Simulation summary

With transition-state theory with Eckart tunneling on PBE0-D3(BJ)//ωB97X-D3(BJ), we obtain for the homogeneous gas reaction SiCl4 + CH3 → SiCl3 + CH3Cl (abstraction route) a log10 k_HPL at 100 °C (k in cm³/molecule/s) of -27.4, a log10 k_HPL at 200 °C (k in cm³/molecule/s) of -24.1, a log10 k_HPL at 300 °C (k in cm³/molecule/s) of -22.0 and a log10 k_HPL at 400 °C (k in cm³/molecule/s) of -20.5.
With transition-state theory with Eckart tunneling on ωB97M-V//ωB97X-D3(BJ), we obtain for the protolytic cleavage of a ligand from MoF6 by HN(CH3)2 yielding Mo(N(CH3)2)F5 and HF in the gas phase (remark: this method missed its lab check on rates) a log10 k_HPL at 100 °C (k in cm³/molecule/s) of -21.9, a log10 k_HPL at 200 °C (k in cm³/molecule/s) of -20.3, a log10 k_HPL at 300 °C (k in cm³/molecule/s) of -19.3 and a log10 k_HPL at 400 °C (k in cm³/molecule/s) of -18.5.
Calculations on the gas-phase reaction MoH2Cp2 + cyclo[OSiH2OSiH2OSiH2] → MoH(OSiH2OSiH2OSiH3)Cp2 (second reactant: a molecular model of a siloxane ring of three Si; surface modeled: silica) with transition-state theory with Eckart tunneling on ωB97M-V//ωB97X-D3(BJ) (remark: not checked against measurements; part of the path wasn't followed, so the barrier may be higher) yield a log10 k_HPL at 100 °C (k in cm³/molecule/s) of -43.3, a log10 k_HPL at 200 °C (k in cm³/molecule/s) of -37.3, a log10 k_HPL at 300 °C (k in cm³/molecule/s) of -33.4 and a log10 k_HPL at 400 °C (k in cm³/molecule/s) of -30.6.
With transition-state theory with Eckart tunneling on PBE0-D3(BJ)//ωB97X-D3(BJ), we obtain for the ligand redistribution Pt(CH2CHCH2)2(g) + SiH2Cl2(g) → Pt(CH2CHCH2)Cl(g) + SiH2ClCH2CHCH2(g) (remark: not checked against measurements) a log10 k_HPL at 100 °C (k in cm³/molecule/s) of -25.9, a log10 k_HPL at 200 °C (k in cm³/molecule/s) of -23.7, a log10 k_HPL at 300 °C (k in cm³/molecule/s) of -22.2 and a log10 k_HPL at 400 °C (k in cm³/molecule/s) of -21.1.